Te2S3 (I4/mmm) / r2SCAN+rVV10 / calculated density: 4.60 g cm⁻³ / energy above the lowest-energy combination of other phases: 271 meV/atom / cohesive energy (E<sub>coh</sub>): 2.58 eV/atom / density of states at the Fermi level: 0.47 per eV per atom
tetragonal thallium indium diselenide / r2SCAN+rVV10 / formation energy: -0.7 eV/atom
Zn3AlAs3 (C2/m) / r2SCAN+rVV10 / cell volume per atom: 21 Å^3/atom
Ba<sub>2</sub>SiAs<sub>4</sub> (I-42d, No. 122) / r2SCAN+rVV10 / calculated density: 5.00 g cm⁻³ / energy above the lowest-energy combination of other phases: -20 meV/atom / cohesive energy (E<sub>coh</sub>): 3.99 eV/atom
barium magnesium germanide (BaMgGe) (P4/nmm, No. 129) / r2SCAN / net magnetic moment μ: 0.0 μB per atom
nickel iron hafnium oxide (NiFeHfO<sub>5</sub>) (Pmmn, No. 59) / r2SCAN+U / cell volume per atom: 11 Å^3/atom
strontium yttrium phosphide (Sr<sub>3</sub>Y<sub>2</sub>P<sub>4</sub>) (C2/m, No. 12) / r2SCAN / cell volume per atom: 28 Å^3/atom
yttrium manganese telluride (Y<sub>2</sub>MnTe<sub>4</sub>) (R-3m, No. 166) / r2SCAN+rVV10 / formation energy: -1.3 eV/atom
molybdenum technetium oxide (MoTcO<sub>5</sub>) (P-62m, No. 189) / r2SCAN+U / cell volume per atom: 15 Å^3/atom
niobium nitride (Nb<sub>5</sub>N<sub>4</sub>) (I4/m, No. 87) / r2SCAN / theoretical E<sub>g</sub>: 0.0 eV; vs measured: NbN0.8 (alloy, tetragonal, I4/mmm): band gap 0 eV (a metal, no gap)
chromium molybdenum oxide (CrMoO<sub>3</sub>) (R-3, No. 148), transition: Néel / HSE06 fit to orders, Monte Carlo / Néel temperature from HSE06 energy mapping: 1000 K
Ba<sub>3</sub>Sr<sub>4</sub>La<sub>3</sub>Gd<sub>3</sub>NiTe<sub>12</sub> (P1, No. 1) / r2SCAN / modulus of rigidity: 22 GPa / Young's modulus: 54 GPa
samarium bismuth oxide (SmBiO<sub>4</sub>) (P2<sub>1</sub>/c, No. 14) / r2SCAN / cell volume per atom: 14 Å^3/atom
lanthanum iron silicide (La<sub>2</sub>FeSi<sub>4</sub>) (Amm2, No. 38) / r2SCAN / largest atomic magnetic moment: 2.19 μB / saturation magnetisation μ_0M_s: 0.00 T / magnitude of the spin polarization at the Fermi level: 0.00 % / lowest energy among non-FM spin configurations, referenced to FM: -12 meV per magnetic atom
sodium zinc iron oxide (NaZnFeO<sub>3</sub>) (Cc, No. 9) / r2SCAN / largest atomic magnetic moment: 3.59 μB / saturation magnetisation μ_0M_s: 0.00 T / lowest energy among non-FM spin configurations, referenced to FM: -145 meV per magnetic atom
lanthanum yttrium molybdenum nitride (LaYMo<sub>2</sub>N<sub>6</sub>) (Pbcn, No. 60) / r2SCAN / net magnetic moment μ: 0.0 μB per atom
TlPbOI (C2/m) / r2SCAN+rVV10 / net magnetic moment μ: 0.0 μB per atom
aluminum orthovanadate (P2/c, No. 13), (010) slab / r2SCAN / surface energy per unit area: 1.0 J m-2
Nb3MnC (P4/nmm) / r2SCAN / modulus of rigidity: 71 GPa / Young's modulus: 189 GPa
Mn-Pd compound Mn<sub>5</sub>Pd<sub>3</sub> (Cmmm, No. 65) / r2SCAN / cell volume per atom: 15 Å^3/atom
VMoO5 (P4/n) / r2SCAN / modulus of rigidity: 29 GPa / Young's modulus: 64 GPa
chromium vanadium nitride (Cr<sub>2</sub>V<sub>3</sub>N<sub>3</sub>) (I4/mmm, No. 139), spin-unpolarized / r2SCAN / compression modulus: 313 GPa
IrCuSi2 (P-6m2) / r2SCAN / net magnetic moment μ: 0.0 μB per atom
GdSbO3 (Pnma) / r2SCAN / modulus of rigidity: 26 GPa / Young's modulus: 73 GPa